Computed values

* monoclinic CrAgSrTe3(0 0 1) slab [P2_1/m, No. 11], film thickness 9.4 Å: PBEsol largest spin moment on one atom 3.236 μB
* NbRhNi [Amm2], (010) surface, 3.6 Å film: mBEEF density of states within about 0.2 eV of the Fermi level 0.796 states/eV per atom